Simulation summary

crystal & space group & functional & result \\
\hline
Al$_{5}$Sr$_{5}$Sb & P-6m2, #187 & r2SCAN & electrons per atom (filled shells, Al 3p) 2.7; band centre from the Fermi level (filled shells, Al 3p) -2.45 eV; electrons per atom (filled shells, Sb 5s) 1.8; band centre from the Fermi level (filled shells, Sb 5s) -9.34 eV; electrons per atom (filled shells, Sb 5p) 4.8; band centre from the Fermi level (filled shells, Sb 5p) -2.50 eV \\
Cu$_{3}$La$_{2}$Si & Fmmm, #69 & r2SCAN & electrons per atom (filled shells, La 5d) 2.2; band centre from the Fermi level (filled shells, La 5d) -2.22 eV; electrons per atom (filled shells, La 4f) 0.2; band centre from the Fermi level (filled shells, La 4f) -1.75 eV; electrons per atom (filled shells, Cu 3d) 9.7; band centre from the Fermi level (filled shells, Cu 3d) -3.19 eV \\
Mo$_{4}$W$_{2}$V$_{5}$ & C2/m, #12 & r2SCAN & electrons per atom (filled shells, V 3d) 3.9; band centre from the Fermi level (filled shells, V 3d) -1.47 eV; electrons per atom (filled shells, W 5d) 5.0; band centre from the Fermi level (filled shells, W 5d) -2.62 eV; electrons per atom (filled shells, Mo 4d) 5.3; band centre from the Fermi level (filled shells, Mo 4d) -2.42 eV \\
InAu$_{14}$Cu & Amm2, #38 & r2SCAN & electrons per atom (filled shells, In 5p) 2.5; band centre from the Fermi level (filled shells, In 5p) -4.39 eV \\
Dy3(SeO3)4F & P63mc & r2SCAN & electrons per atom (filled shells, Dy 5d) 1.1; band centre from the valence band top (filled shells, Dy 5d) -3.43 eV; electrons per atom (filled shells, Se 4p) 2.1; band centre from the valence band top (filled shells, Se 4p) -4.64 eV; electrons per atom (filled shells, O 2p) 4.9; band centre from the valence band top (filled shells, O 2p) -2.45 eV \\
In$_{2}$Y & Imma, #74 & r2SCAN & electrons per atom (filled shells, Y 4d) 2.1; band centre from the Fermi level (filled shells, Y 4d) -1.75 eV; electrons per atom (filled shells, In 5s) 1.0; band centre from the Fermi level (filled shells, In 5s) -6.10 eV; electrons per atom (filled shells, In 5p) 2.2; band centre from the Fermi level (filled shells, In 5p) -2.87 eV \\
Na2Fe3(PO4)3 & C2/c & r2SCAN+U & electrons per atom (filled shells, Fe 3d) 6.0; band centre from the valence band top (filled shells, Fe 3d) -4.83 eV; electrons per atom (filled shells, P 3p) 1.0; band centre from the valence band top (filled shells, P 3p) -6.86 eV; electrons per atom (filled shells, O 2p) 5.1; band centre from the valence band top (filled shells, O 2p) -4.62 eV \\
C$_{15}$H$_{7}$BBr$_{4}$F$_{2}$N$_{2}$ & C2/c, #15 & r2SCAN+rVV10 & electrons per atom (filled shells, N 2p) 3.5; band centre from the valence band top (filled shells, N 2p) -5.98 eV; electrons per atom (filled shells, Br 4p) 5.0; band centre from the valence band top (filled shells, Br 4p) -3.04 eV; electrons per atom (filled shells, F 2p) 5.5; band centre from the valence band top (filled shells, F 2p) -4.90 eV \\
Ru$_{2}$CaSrSi$_{2}$ & P4mm, #99 & r2SCAN & electrons per atom (filled shells, Ru 4d) 7.7; band centre from the Fermi level (filled shells, Ru 4d) -2.41 eV; electrons per atom (filled shells, Si 3p) 3.1; band centre from the Fermi level (filled shells, Si 3p) -3.09 eV \\
AuSrBaGeSi$_{2}$ & Fmmm, #69 & r2SCAN & electrons per atom (filled shells, Ge 4p) 3.5; band centre from the Fermi level (filled shells, Ge 4p) -2.81 eV; electrons per atom (filled shells, Si 3p) 3.4; band centre from the Fermi level (filled shells, Si 3p) -3.12 eV \\
CuCsBrCl & Cmcm, #63 & r2SCAN+rVV10 & electrons per atom (filled shells, Cs 5p) 6.0; band centre from the valence band top (filled shells, Cs 5p) -8.57 eV; electrons per atom (filled shells, Cu 3d) 9.9; band centre from the valence band top (filled shells, Cu 3d) -0.91 eV; electrons per atom (filled shells, Br 4p) 5.6; band centre from the valence band top (filled shells, Br 4p) -3.77 eV \\
BaSrNiWO6 & F-43m & r2SCAN+U & electrons per atom (filled shells, O 2p) 5.1; band centre from the valence band top (filled shells, O 2p) -2.12 eV \\
HgCu$_{2}$SrBa$_{3}$Tl$_{2}$O$_{10}$ & I4mm, #107 & r2SCAN+U & electrons per atom (filled shells, Cu 3d) 9.2; band centre from the valence band top (filled shells, Cu 3d) -3.93 eV; electrons per atom (filled shells, Hg 5d) 9.6; band centre from the valence band top (filled shells, Hg 5d) -7.81 eV; electrons per atom (filled shells, O 2p) 5.1; band centre from the valence band top (filled shells, O 2p) -3.02 eV \\
Ba4AsPO & Cmcm & r2SCAN+rVV10 & electrons per atom (filled shells, P 3p) 4.8; band centre from the valence band top (filled shells, P 3p) -0.85 eV; electrons per atom (filled shells, O 2p) 5.3; band centre from the valence band top (filled shells, O 2p) -2.78 eV \\
Zn$_{4}$Au$_{3}$Ag & R-3m, #166 & r2SCAN & electrons per atom (filled shells, Ag 4d) 9.9; band centre from the Fermi level (filled shells, Ag 4d) -5.39 eV; electrons per atom (filled shells, Au 5d) 9.8; band centre from the Fermi level (filled shells, Au 5d) -5.18 eV; electrons per atom (filled shells, Zn 3d) 10; band centre from the Fermi level (filled shells, Zn 3d) -7.93 eV \\
Au$_{4}$Ag$_{3}$ & I4/mmm, #139 & r2SCAN & electrons per atom (filled shells, Ag 4d) 9.9; band centre from the Fermi level (filled shells, Ag 4d) -4.64 eV; electrons per atom (filled shells, Au 5d) 9.8; band centre from the Fermi level (filled shells, Au 5d) -4.24 eV \\
BiAsO4 & I41/amd & r2SCAN & electrons per atom (filled shells, As 4p) 1.2; band centre from the valence band top (filled shells, As 4p) -4.76 eV; electrons per atom (filled shells, O 2p) 5.0; band centre from the valence band top (filled shells, O 2p) -2.54 eV \\
Heusler SnFeCo$_{2}$ & - & r2SCAN & electrons per atom (filled shells, Sn 5p) 3.3; band centre from the Fermi level (filled shells, Sn 5p) -4.57 eV \\
PuSe$_{2}$I$_{2}$ & P-1, #2 & r2SCAN+rVV10 & electrons per atom (filled shells, Pu 6d) 2.4; electrons per atom (filled shells, Pu 5f) 5.2; band centre from the valence band top (filled shells, Pu 5f) -1.27 eV; electrons per atom (filled shells, Se 4p) 4.1; band centre from the valence band top (filled shells, Se 4p) -2.40 eV; electrons per atom (filled shells, I 5p) 5.1 \\
Ga$_{12}$AgLa$_{4}$ & Im-3m, #229 & r2SCAN & electrons per atom (filled shells, La 5d) 2.4; band centre from the Fermi level (filled shells, La 5d) -2.47 eV; electrons per atom (filled shells, La 4f) 0.2; band centre from the Fermi level (filled shells, La 4f) -1.41 eV; electrons per atom (filled shells, Ag 4d) 9.7; band centre from the Fermi level (filled shells, Ag 4d) -5.11 eV \\
Ga$_{2}$Sr$_{3}$S$_{6}$ & C2/c, #15 & r2SCAN & electrons per atom (filled shells, Ga 4s) 0.9; band centre from the valence band top (filled shells, Ga 4s) -7.44 eV; electrons per atom (filled shells, Ga 4p) 1.8; electrons per atom (filled shells, S 3p) 5.0; band centre from the valence band top (filled shells, S 3p) -1.65 eV \\
Na2Pb3UTe6 & C2/m & r2SCAN+rVV10 & electrons per atom (filled shells, Te 5s) 1.7; band centre from the valence band top (filled shells, Te 5s) -10.65 eV; electrons per atom (filled shells, Te 5p) 4.5; band centre from the valence band top (filled shells, Te 5p) -2.03 eV \\
Ga$_{4}$InPt$_{3}$Sr$_{2}$ & P-4m2, #115 & r2SCAN & electrons per atom (filled shells, Ga 4s) 1.3; band centre from the Fermi level (filled shells, Ga 4s) -6.57 eV; electrons per atom (filled shells, Ga 4p) 2.3; band centre from the Fermi level (filled shells, Ga 4p) -3.14 eV \\
Ir2InGa2 & P4/mbm & r2SCAN & electrons per atom (filled shells, Ir 5d) 8.1; band centre from the Fermi level (filled shells, Ir 5d) -3.09 eV; electrons per atom (filled shells, In 5s) 1.1; band centre from the Fermi level (filled shells, In 5s) -6.06 eV; electrons per atom (filled shells, In 5p) 1.8; band centre from the Fermi level (filled shells, In 5p) -5.04 eV \\
K2CmCl5 & Pnma & r2SCAN+rVV10 & electrons per atom (filled shells, K 3p) 6.0; band centre from the valence band top (filled shells, K 3p) -11.13 eV; electrons per atom (filled shells, Cm 6d) 1.7; electrons per atom (filled shells, Cm 5f) 7.1; band centre from the valence band top (filled shells, Cm 5f) -1.14 eV; electrons per atom (filled shells, Cl 3p) 5.5 \\
Sn$_{2}$Zr$_{5}$Ge$_{2}$ & Cmce, #64 & r2SCAN & electrons per atom (filled shells, Zr 4d) 3.1; band centre from the Fermi level (filled shells, Zr 4d) -1.88 eV; electrons per atom (filled shells, Sn 5s) 1.4; band centre from the Fermi level (filled shells, Sn 5s) -7.72 eV; electrons per atom (filled shells, Sn 5p) 3.0; band centre from the Fermi level (filled shells, Sn 5p) -2.41 eV \\
SrCaGaGe & Amm2 & r2SCAN & electrons per atom (filled shells, Ga 4s) 1.4; band centre from the Fermi level (filled shells, Ga 4s) -5.86 eV; electrons per atom (filled shells, Ga 4p) 2.8; band centre from the Fermi level (filled shells, Ga 4p) -1.70 eV; electrons per atom (filled shells, Ge 4s) 1.5; band centre from the Fermi level (filled shells, Ge 4s) -7.99 eV \\
C$_{12}$H$_{12}$Na$_{2}$O$_{14}$Rb$_{2}$ & P-1, #2 & r2SCAN+rVV10 & electrons per atom (filled shells, Rb 4p) 6.0; band centre from the valence band top (filled shells, Rb 4p) -8.43 eV; electrons per atom (filled shells, H 1s) 0.6; band centre from the valence band top (filled shells, H 1s) -5.23 eV; electrons per atom (filled shells, C 2p) 2.3; band centre from the valence band top (filled shells, C 2p) -5.11 eV \\
NH$_{5}$SnPO$_{4}$F & Pnma, #62 & r2SCAN+rVV10 & electrons per atom (filled shells, F 2p) 5.6; band centre from the valence band top (filled shells, F 2p) -3.96 eV \\
Co$_{3}$Fe$_{5}$ & Cmmm, #65 & r2SCAN & electrons per atom (filled shells, Fe 3d) 6.7; band centre from the Fermi level (filled shells, Fe 3d) -2.84 eV; electrons per atom (filled shells, Co 3d) 7.8; band centre from the Fermi level (filled shells, Co 3d) -2.65 eV \\
In$_{2}$Nb$_{3}$ZrC$_{2}$ & P3m1, #156 & r2SCAN & electrons per atom (filled shells, Zr 4d) 3.0; band centre from the Fermi level (filled shells, Zr 4d) -2.80 eV; electrons per atom (filled shells, Nb 4d) 4.1; band centre from the Fermi level (filled shells, Nb 4d) -3.04 eV; electrons per atom (filled shells, In 5s) 1.1; band centre from the Fermi level (filled shells, In 5s) -5.83 eV \\
Ni$_{4}$Ca$_{7}$Ge$_{13}$ & P4/m, #83 & r2SCAN & electrons per atom (filled shells, Ni 3d) 8.9; band centre from the Fermi level (filled shells, Ni 3d) -2.20 eV; electrons per atom (filled shells, Ge 4s) 1.6; band centre from the Fermi level (filled shells, Ge 4s) -8.43 eV; electrons per atom (filled shells, Ge 4p) 3.1; band centre from the Fermi level (filled shells, Ge 4p) -2.76 eV \\